First-principles data

compound	system	functional	bond length d_H–Ga to the substrate before the impulse [Å]	pre-recoil Bader charge QB of the H that receives the kick [e]	average Bader charge on the bonded Ga neighbours prior to recoil [e]
GaN(0001), with H on three in four of the top Ga atoms	recoil ejection of H from the surface, kick along the outward normal to the H atom, which has 1 H-Ga bond to the surface and is outermost, 1.05 nm² cell at 0 K	DFT (r2SCAN)	1.55	-0.36	1.43